Ti<sub>2</sub>NbRh<sub>2</sub>Cu<sub>2</sub>Al (space group Pmm2) by mBEEF (remark: doubtful: it includes the strain energy of another functional's geometry) => enthalpy of mixing ΔH<sub>mix</sub> from the Pmm2 end members Ti<sub>3</sub>Rh<sub>2</sub>Cu<sub>2</sub>Al and Nb<sub>3</sub>Rh<sub>2</sub>Cu<sub>2</sub>Al 6.036 meV per atom